Computed values

r2SCAN+rVV10 predicts that the (011) surface of Mg3Zn12GeF32 (C2) has a surface energy per unit area of 0.74 J/m^2. r2SCAN+rVV10 predicts that the (111) facet of (SF6)(F2) (C2/m, #12) has a surface energy per unit area of 0.09 J/m^2.